Calculated properties

formula & space group & system & theory & result \\
\hline
δ′-NbN & P63/mmc & +1% biaxial strain in the (0001) plane, other dimensions held & PET-OMat-S (machine-learned potential) & strain energy 5.133 meV per atom; mean in-plane stress σ$_∥$ (positive = tensile) 7.361 GPa \\
NbWSi$_4$ & Amm2, orthorhombic & - & DFT (r2SCAN) & calculated density 7.561 g/cm³; average nearest-neighbor distance 2.590 Å; a-axis lattice constant 4.043 Å; unit-cell edge length b 3.305 Å; lattice constant c 12.79 Å; average distance from the Nb site to its 10 nearest neighbors 2.694 Å \\
B$_2$NP & R3m, rhombohedral & biaxially strained by +3% in the (0001) plane, cell otherwise fixed & DFT-PBE & minimum optical phonon frequency ω$_{min}$ at the Γ point (imaginary modes negative) 295.3 cm-1 \\
Y5InN6 & P2/m & - & PET-MAD-S 1.6 (machine-learned potential) & minimum optical phonon frequency ω$_{min}$ at the Γ point (imaginary modes negative) 87.07 cm-1 \\